Compound & Space group & Case & Functional & Remark & Result \\
\hline
monoclinic ZrO2 & P21/c & As on O's site, charge -1, on the O site with 3 Zr at 2.05 to 2.16 Å, atom: O with 3 Zr at 2.09 to 2.20 Å and 1 O at 2.67 Å, 2.7 Å from the defect & DFT (r2SCAN) & - & ground-state Bader charge of O -1.30 e; defect-induced change in the Bader charge on oxygen 0.00 e \\
clean Al(111) surface & - & surface Al atom (bonded to 9 Al, and to Cl of the adsorbate; 0.2 Å above the adsorbate-free surface's top heavy atom) beside reacted SiH2Cl2 (split into ClH2Si (on Al) and Cl (on Al)), adsorption density 0.91 nm⁻² & r2SCAN on r2SCAN+rVV10 geometries & other products may be lower & ground-state Bader charge of Al 0.39 e; Bader charge of Al with the core hole (hole charge included) -0.87 e \\
amorphous InGaZnO$_{4}$ (a-InGaZnO$_{4}$) & - & In atom (neighbours O at 2.16, 2.17, 2.19, 2.20, 2.29 and 2.33 Å; nearest metal Zn at 3.04 Å; 5.35 Å from the defect) at an O vacancy (charge +1; the missing O was bonded to 2 In and 1 Zn; nearest metals In at 1.9 Å, In at 1.9 Å, Zn at 2.9 Å, Zn at 3.4 Å and Ga at 3.6 Å) & LAK on r2SCAN geometries & a learned potential made the glass; this form is never the stable one in HSE06 & atomic s spin population ρ$_{s}$ in the PAW sphere 0.001 electrons; spin-up minus spin-down p occupancy of the atom's PAW sphere 0.000 electrons; d component of the site-projected spin magnetisation (PAW sphere) 0.000 electrons \\
180° wall with an (100) wall plane in the polar o-phase (Pca2_1) of HfO$_{2}$ & - & tetragonal displacement pattern conserved, polar layers translated by 1/2 unit cell, (ε$_{a}$, ε$_{b}$) = (-3%, 0%) perpendicular to P & r2SCAN+rVV10 & - & mean Hf bond length inside a domain 2.129 Å; ⟨d(Hf)⟩ at the DW 2.167 Å; average bond distance around Hf in the transition state of domain-wall migration 2.137 Å \\
Ga-doped wurtzite Al$_{0.67}$Sc$_{0.33}$N with Ga on 16.7% of cation sites & - & (0001) epitaxial film, -2% biaxial strain, alloy modeled by one Al$_{24}$Sc$_{16}$Ga$_{8}$N$_{48}$ SQS, polarization reversal of 48 formula units along the lowest path found without constraints & HSE06 on r2SCAN+rVV10 geometries & - & calculated energy band gap (at the transition state) 4.27 eV \\
initially bare TiN(100), after replacing 5.6 N per nm² by 3 Cl each & - & reaction N(surface) + 3/2 Cl2(g) → 3 Cl(surface) + 1/2 N2(g), surface unit cell of 0.71 nm² & r2SCAN+rVV10 & not checked against measurements; a rebuilt layer, which a real surface needn't reach & mean differential reaction energy over the range from zero to this coverage -4.16 eV \\
amorphous SiO$_{2}$ surface with an OH density of 4.1 nm⁻² & - & reaction Ru(C6H6)(chd) → Ru(C6H6)* + chd (Ru(C6H6)(chd) = (benzene)(1,3-cyclohexadiene)ruthenium) at a full inhibitor layer of bis(dimethylamino)dimethylsilane (bound by SiMe2(NMe2)2 + H* → SiC4H12N* + C2H7N; 2.1 per nm²), less one molecule per cell,, supercell area 1.45 nm², p$_{gas}$ = 10 Pa & transition-state theory on HSE06-D3(BJ)//r2SCAN+rVV10 & not checked against measurements; from a constrained structure, not a true saddle; one patch of a glass that a learned potential made; the constraint may raise the top; the reference layer relaxed to a lower form; the slab has a lower form; the true top may be higher; with estimated vibrations & log10(k/s⁻¹) from the adsorbed state at 250 °C -22.0 \\
gas-phase reaction GeF2(OH)2 → GeF2(OH) + OH & - & - & a collision-limit estimate on PBE0-D3(BJ) & not checked against measurements & log10 k$_{∞}$ (s⁻¹), upper bound, 200 °C -27.7; log10 k$_{∞}$ (s⁻¹), upper bound, 300 °C -19.7; log10 k$_{∞}$ (s⁻¹), upper bound, 400 °C -14.0 \\
beta-Si$_{3}$N$_{4}$ & - & oxygen dopant on a nitrogen site paired with a boron dopant on a silicon site (ON–BSi), charge -1, spin 1/2, on the N site with 3 Si at a mean 1.74 Å, about C1 symmetry, nucleus: N with 1 B at 1.54 Å and 2 Si at 1.70 to 1.71 Å, 1.54 Å from the atom with the most spin & DD-PBE0 on HSE06 geometries & this charge is never the stable one & ¹⁴N Fermi contact hyperfine constant 15.1 MHz; b(¹⁴N) in A∥ = a + 2b 1.84 MHz; C$_{Q}$(¹⁴N) -2.40 MHz; atomic spin population (Voronoi partitioning) 0.043 electrons \\
Mo-substitutional Ag in freestanding ML 2H-MoS$_{2}$ & - & - & hybrid DFT (HSE06) & such sites, shapes and spins missed their lab check & net spin polarization N_↑ − N_↓ in the +1 charge state 0.0 Bohr magnetons; nearest-neighbor Ag–S distance in charge state +1 2.46 Å; Ag Bader charge, charge state +1 0.39 e; net spin polarization N_↑ − N_↓ in the 0 charge state 1 Bohr magnetons; nearest-neighbor Ag–S distance in charge state 0 2.47 Å; Ag Bader charge, charge state 0 0.40 e \\
4H-SiC & - & nickel dopant on a silicon site (NiSi), 4H polytype, charge 0, spin 1, on the hexagonal site of Si, about Cs symmetry, nucleus: C with 4 Si at 1.88 to 1.89 Å, 4.74 Å from the atom with the most spin, mean of 2 alike & hybrid DFT (HSE06) & - & isotropic HFCC for ¹³C 4.98 MHz; ¹³C anisotropic hyperfine parameter b (A∥ = a + 2b) 1.14 MHz; atomic spin population (Voronoi partitioning) 0.018 electrons; s contribution to the site's PAW-sphere spin magnetisation 0.002 electrons; site-projected net spin of p character (PAW sphere) 0.011 electrons \\
the aqueous cleavage of the Si-O bond of Si(OH)-O at a corner of the prism Si6O9, on the edge between its two triangles, whose other corners bear H (a cluster model of SiO2) by HF & - & 3 further explicit waters, etchant at 1 mol/L, an alternative to the lowest path found, associative path & PBE0-D3(BJ)/SMD//B3LYP-D4 & this method missed its lab check & ΔG‡ at 25 °C (maximum rise in G from the reactants or any prior minimum) 63.8 kJ mol⁻¹ \\
neutral Fe atom interacting with a neutral Au atom in vacuum & - & lowest state found, classical two-body scattering using the repulsive portion of V(R), COM collision energy & scalar-relativistic r2SCAN & not checked against measurements & momentum transfer cross-section σ$_{mt}$ at a collision energy of 100 eV 4.37 Å²; momentum transfer cross-section σ$_{mt}$ at a collision energy of 300 eV 2.79 Å²; momentum transfer cross-section σ$_{mt}$ at a collision energy of 1000 eV 1.60 Å²; momentum transfer cross-section σ$_{mt}$ at a collision energy of 3000 eV 0.893 Å² \\
GaNb$_{2}$C MAX phase & - & r2SCAN-optimized geometry & r2SCAN + Boltzmann transport with a constant relaxation time & this method missed its lab check on Hall coefficients for a constant mean free path; a component's sign depends on the scattering that is assumed; so anisotropic that a polycrystal's value can lie far from the mean & initial slope dρ_H/dB of the ordinary Hall resistivity for B ∥ a at 295 K (negative if electron-like) -3.79 ×10⁻¹⁰ m³/C; low-field ordinary Hall coeff. (295 K, B ∥ c, n-type negative) -0.078 ×10⁻¹⁰ m³/C; direction-averaged initial slope dρ_H/dB of the ordinary Hall resistivity at 295 K (negative if electron-like) -2.56 ×10⁻¹⁰ m³/C \\
diamond (C) & - & oxygen at an interstitial site (O$_{\mathrm{i}}$), 1e20 neutral defects per cm³ at 300 K, in the relaxation time approximation & r2SCAN + T-matrix and Boltzmann transport & this method missed its lab check; rough, as an atom is too loosely held to be harmonic & phonon frequency at 50% cumulative lattice thermal conductivity 8.2 THz; phonon mean-free-path threshold below which 50% of heat conduction occurs 840 nm \\
cleavage of chlorine from surface-bound AlH(CH$_{3}$)Cl, with AlH(CH$_{3}$) and Cl both staying adsorbed, on Al$_{3}$Ti(110) terminated by aluminum & - & - & RPBE//rev-vdW-DF2 & this method puts whole depositions too far uphill & ΔE$_{r}$ (each adsorbed species calculated separately) 0.15 eV \\